DFT results

* D03 Fe3Ga in Fm-3m, Al substituting for Ga, 1 in 8: r²SCAN+rVV10 density of states within about 0.4 eV of the Fermi level 0.741 states/eV per atom, spin polarisation near the Fermi level -54.65 %, net spin moment of the cell 60.4 μB, largest spin moment on one atom 2.683 μB
* MnV3Zr2 in R-3m, rhombohedral, titanium-for-zirconium substitution (Ti_{Zr}), substitution level 1/8: r2SCAN meta-GGA density of states within about 0.4 eV of the Fermi level 1.034 states/eV per atom
* VCoPt14 in P4/mmm, neutral Pt vacancy (site 2 of 5), 32-atom cell: r2SCAN meta-GGA density of states within about 0.4 eV of the Fermi level 1.108 states/eV per atom, spin polarisation near the Fermi level 5.74 %, largest spin moment on one atom 2.328 μB
* CdGeAsP in P1: DFT (PBEsol) density of states within about 0.4 eV of the Fermi level 0.280 states/eV per atom, energy of mixing from CdGeP2 and CdGeAs2 in the Cm structure 3.950 meV/atom
* Fe3Mo4 in Cmmm, orthorhombic, neutral molybdenum-site vacancy (V_{Mo}) (15-fold site), supercell size: 42 atoms: HISS density of states within about 0.4 eV of the Fermi level 0.501 states/eV per atom, spin polarisation near the Fermi level 0.41 %, net spin moment of the cell 1.543 μB, largest spin moment on one atom 3.094 μB
* CuMnBa4Si6 in Fmm2, orthorhombic: MS1 (remark: not the ground state) density of states within about 0.4 eV of the Fermi level 0.389 states/eV per atom, spin polarisation near the Fermi level -20.58 %, largest spin moment on one atom 4.017 μB
* Sn3AsTe2 in P-1, triclinic, chlorine-for-tellurium substitution (Cl_{Te}), substitution level 1/12: DFT (PBEsol) density of states within about 0.4 eV of the Fermi level 0.397 states/eV per atom
* CrHfAs in P31m, trigonal, molybdenum-for-chromium substitution (Mo_{Cr}), substitution level 1/9: r2SCAN meta-GGA density of states within about 0.4 eV of the Fermi level 0.709 states/eV per atom
* SrAuF4 in I4/mcm, neutral Au interstitial, 24-atom cell: HSE06 hybrid DFT density of states within about 0.4 eV of the Fermi level 0.215 states/eV per atom
* Bi3AuCa4 in P4/mmm, tetragonal, silver-for-gold substitution (Ag_{Au}), substitution level 1/4: r²SCAN-L (remark: doubtful) density of states within about 0.4 eV of the Fermi level 0.321 states/eV per atom
* Ca5Cu2Cd in Fmmm, La substituting for Ca (9-fold site), 1 in 20: r2SCAN meta-GGA density of states within about 0.4 eV of the Fermi level 0.717 states/eV per atom
* Ca5Sr3 in Cmmm, orthorhombic, yttrium-for-strontium substitution (Y_{Sr}) (next to 10 Ca and 2 Sr), doped with 16.7% yttrium: r²SCAN+rVV10 density of states within about 0.4 eV of the Fermi level 1.208 states/eV per atom
* W3NbSe6Te2 in P3m1, trigonal, bismuth-for-tellurium substitution (Bi_{Te}) (site 1 of 2), substitution level 1/6: rVV10 (remark: doubtful: the average over energy may be far from the value at the Fermi level itself, and can even change the other way) density of states within about 0.4 eV of the Fermi level 0.439 states/eV per atom
* Sn5Nb in Pmma, orthorhombic, titanium-for-niobium substitution (Ti_{Nb}), substitution level 1/4: HISS density of states within about 0.4 eV of the Fermi level 0.344 states/eV per atom
* Al3Ni3PtCo in Pm, monoclinic, neutral aluminum-on-nickel antisite defect (Al_{Ni}) (site 2 of 3), supercell size: 24 atoms: r²SCAN+rVV10 density of states within about 0.4 eV of the Fermi level 0.495 states/eV per atom
* Rh6Hf2C in Fm-3m, cubic, neutral hydrogen at an interstitial site (H_{i}), supercell size: 36 atoms: mBEEF density of states within about 0.4 eV of the Fermi level 0.489 states/eV per atom
* Ga4PdIr3Y2 in P-4m2, tetragonal: mBEEF density of states within about 0.4 eV of the Fermi level 0.514 states/eV per atom
* GaNb4Sb2 in I4/mcm, tetragonal: HSE06 hybrid DFT density of states within about 0.4 eV of the Fermi level 0.311 states/eV per atom
* VTiO3 in R32, rhombohedral: r2SCAN meta-GGA (remark: not the ground state) density of states within about 0.4 eV of the Fermi level 0.259 states/eV per atom, spin polarisation near the Fermi level -29.29 %, largest spin moment on one atom 1.802 μB
* Al4Pd2Fe in R-3m, rhombohedral: DFT (PBEsol) density of states within about 0.4 eV of the Fermi level 0.472 states/eV per atom
* NbTaN2 in P-3m1, trigonal, neutral nitrogen-site vacancy (V_{N}), supercell size: 36 atoms: r2SCAN meta-GGA density of states within about 0.4 eV of the Fermi level 0.361 states/eV per atom
* Mo3TaSe2S4Te2 in Cm, monoclinic: HSE06+D3(BJ) density of states within about 0.4 eV of the Fermi level 0.216 states/eV per atom
* Al11PdLa in C2/m, monoclinic, cobalt-for-palladium substitution (Co_{Pd}), substitution level 1/4: r2SCAN meta-GGA density of states within about 0.4 eV of the Fermi level 0.415 states/eV per atom
* VHf3Ta4C6 in P1, triclinic: r2SCAN meta-GGA density of states within about 0.4 eV of the Fermi level 0.351 states/eV per atom, energy of mixing from Ta2V2C3 and Ta2Hf2C3 in the C2/m structure 32.18 meV/atom
* Nb3Si2 in P4/mbm, tetragonal, arsenic-for-silicon substitution (As_{Si}), substitution level 1/12: r2SCAN meta-GGA density of states within about 0.4 eV of the Fermi level 0.558 states/eV per atom
* TiTe2 in P63mc, hexagonal, neutral hydrogen at an interstitial site (H_{i}), supercell size: 24 atoms: HSEsol density of states within about 0.4 eV of the Fermi level 0.264 states/eV per atom
* Mo3VSe7Te in Cm, I substituting for Se (site 3 of 5), 1 in 28: rVV10 density of states within about 0.4 eV of the Fermi level 0.437 states/eV per atom
* ZnNi2Co in I4/mmm, tetragonal, neutral cobalt-site vacancy (V_{Co}), supercell size: 32 atoms: DFT (PBEsol) density of states within about 0.4 eV of the Fermi level 1.099 states/eV per atom, spin polarisation near the Fermi level -55.66 %, net spin moment of the cell 17.04 μB, largest spin moment on one atom 1.646 μB
* AlIn6P3As4 in Cm, monoclinic: DFT (PBEsol) density of states within about 0.4 eV of the Fermi level 0.441 states/eV per atom
* NiMg2Si in P63/mmc, hexagonal: DFT (PBEsol) density of states within about 0.4 eV of the Fermi level 0.299 states/eV per atom, shear modulus (Hill average) 59.62 GPa, Young's modulus (Hill average) 145.1 GPa, elastic constant C11 208.2 GPa, elastic constant C12 76.25 GPa, elastic constant C13 37.57 GPa
* Ru2LaGeN in Cmcm, orthorhombic: MS0 density of states within about 0.4 eV of the Fermi level 0.493 states/eV per atom
* Ni4Fe3Mn in P2/m, monoclinic, neutral iron-site vacancy (V_{Fe}) (next to 3 Fe, 1 Mn and 8 Ni), supercell size: 32 atoms: BEEF-vdW density of states within about 0.4 eV of the Fermi level 0.993 states/eV per atom, spin polarisation near the Fermi level -13.29 %, net spin moment of the cell 47.21 μB, largest spin moment on one atom 3.183 μB